DFT results

compound; space group; case; functional; remark; result
In₂LuAlSe₅S; P1, No. 1; -; r²SCAN+SOC; -; atomic volume 24.1 Å³ per atom
Zn₆SSe₂Te₃; P3m1, No. 156; -; Stillinger-Weber (force field); -; atomic volume 25.2 Å³ per atom
TiCoSi; P-62m; +1.2% uniaxial strain along [11-20]; DFT (LDA); -; atomic volume 12.3 Å³ per atom
RbTlCuAuI₄; C2, No. 5; ε_[100] = -1%, uniaxial; PET-OMat-S (machine-learned potential); without LO-TO splitting; maximum zone-center phonon frequency (no LO-TO splitting) 241 cm^-1